Computed values

## rhombohedral Rb4PtAs2 [R-3m], Sn_As, substituted fraction x = 1/8
r2SCAN+SOC results
DOS within ~0.4 eV of EF: 0.606 states/eV per atom

## orthorhombic La2Ru5Si4 [Fmmm], neutral Si_i, supercell of 33 atoms
r²SCAN results
remark: doubtful: the average over energy may be far from the value at the Fermi level itself, and can even change the other way
DOS within ~0.4 eV of EF: 0.319 states/eV per atom

## tetragonal ordered SrGa0.5Al3.5 [P-4m2], neutral Al_Ga, supercell of 40 atoms
HSE results
DOS within ~0.4 eV of EF: 0.215 states/eV per atom

## triclinic CuPd7Ag10 [P-1], dopants close together
HISS results
DOS within ~0.4 eV of EF: 0.202 states/eV per atom

## hexagonal ruthenium trioxide [P6_322], S_O, substituted fraction x = 1/18
OFR2 results
DOS within ~0.4 eV of EF: 0.506 states/eV per atom

## HoCu2Si2 [I4/mmm], neutral Ho vacancy, 25-atom cell
optB86b-vdW+U+SOC results
DOS within ~0.4 eV of EF: 0.287 states/eV per atom
net magnetic moment of the simulation cell (spin only): 15.66 Bohr magnetons
highest spin moment of any atom: 3.857 Bohr magnetons
max. abs. orbital moment on a single atom: 3.226 Bohr magnetons

## rhombohedral VMo6 [R-3m], neutral vanadium on the Mo site (next to 8 Mo), supercell of 28 atoms
r2SCAN-L results
DOS within ~0.4 eV of EF: 0.566 states/eV per atom

## monoclinic Ca2Ir2GaAl [C2/c]
HSEsol results
DOS within ~0.4 eV of EF: 0.347 states/eV per atom

## TiPd2 [I4/mmm], As substituting for Pd, 1 in 18
HSE12 results
DOS within ~0.4 eV of EF: 0.290 states/eV per atom

## A15 Nb3Al [Pm-3n], Ag substituting for Al, 1 in 8
TM results
DOS within ~0.4 eV of EF: 1.225 states/eV per atom

## tetragonal WIr2In [P4/mmm], Al_In, substituted fraction x = 1/8
SOGGA results
DOS within ~0.4 eV of EF: 0.459 states/eV per atom

## La2Ir4CuGa3 [P-4m2], neutral Ga vacancy (4-fold site), 30-atom cell
r2SCAN+SOC results
DOS within ~0.4 eV of EF: 0.508 states/eV per atom

## β-Nb2C [P-31m], B substituting for C (site 1 of 2), 8.33% B
vdW-DF3-opt2 results
DOS within ~0.4 eV of EF: 0.540 states/eV per atom

## hexagonal La3Pt2In3 [P-62m], Ca_La, substituted fraction x = 1/9
HSE results
DOS within ~0.4 eV of EF: 0.512 states/eV per atom

## trigonal Mg3RhAg2 [P-3m1], neutral Mg_Rh, supercell of 48 atoms
HSE results
DOS within ~0.4 eV of EF: 0.274 states/eV per atom

## LiZrMn2Se6 [P-3m1], neutral Se vacancy (next to 3 Zr), 30-atom cell
r²SCAN results
DOS within ~0.4 eV of EF: 0.448 states/eV per atom
spin polarization ratio near the Fermi energy: 63.58 %
highest spin moment of any atom: 3.811 Bohr magnetons

## tetragonal MnFeCoPt [P4mm], Ni_Mn (next to 1 Co, 8 Fe and 5 Mn), Ni doping level: 8.33%
GGA-PBEsol results
DOS within ~0.4 eV of EF: 1.206 states/eV per atom
spin polarization ratio near the Fermi energy: -3.21 %
net magnetic moment of the simulation cell (spin only): 78.69 Bohr magnetons
highest spin moment of any atom: 2.958 Bohr magnetons

## cubic PdAl2 [Fm-3m], Ru_Al, substituted fraction x = 1/32
MS1 results
remark: doubtful
DOS within ~0.4 eV of EF: 0.389 states/eV per atom

## tetragonal BaLaTi2O5 [P4/mmm]
GGA-PBEsol results
DOS within ~0.4 eV of EF: 0.360 states/eV per atom

## monoclinic PdFePt5 [Cm]
GGA-PBEsol results
DOS within ~0.4 eV of EF: 1.153 states/eV per atom
spin polarization ratio near the Fermi energy: -9.68 %
highest spin moment of any atom: 3.090 Bohr magnetons

## trigonal La3NiAl5 [P31m], neutral Ni_Al (9-fold site), supercell of 27 atoms
r2SCAN+rVV10 results
DOS within ~0.4 eV of EF: 0.582 states/eV per atom

## tetragonal LaPtInGa2 [P4/nmm], neutral Pt_La, supercell of 30 atoms
HSE results
DOS within ~0.4 eV of EF: 0.370 states/eV per atom

## Ta2RuCo5 [Cmmm]
MS-B86bl results
DOS within ~0.4 eV of EF: 0.834 states/eV per atom

## cubic Cu3FeSe4 [P-43m]
r²SCAN results
DOS within ~0.4 eV of EF: 0.446 states/eV per atom
highest spin moment of any atom: 3.147 Bohr magnetons